Computed values

Formula & Symmetry & System & Functional & Median free path (heat carriers) [nm] & Median speed (heat carriers) [km/s] & Median lifetime (heat carriers) [ps] \\
\hline
LaBiO4 & P21/c & at 600 K & DFT (r2SCAN) & 15 & 2.4 & 6.2 \\
LuSF & R-3m & at 300 K & DFT (r2SCAN) & 37 & 2.2 & 13 \\
ZnBaO$_2$ & Cmcm & at 300 K & DFT (r2SCAN) & 32 & 2.6 & 12 \\
SrZn2P2 & P-3m1 & at 300 K & DFT (r2SCAN) & 52 & 2.7 & 19 \\